According to r2SCAN+rVV10, Sc7Ru2Te2 (#44) has a bulk modulus of 83 GPa.
According to r2SCAN, La4Ru (#141) has a bulk modulus of 31 GPa.
According to r2SCAN, TiAl8C7 (#166) has a bulk modulus of 180 GPa.
According to r2SCAN+rVV10, BiP5 (#36) has a bulk modulus of 28 GPa.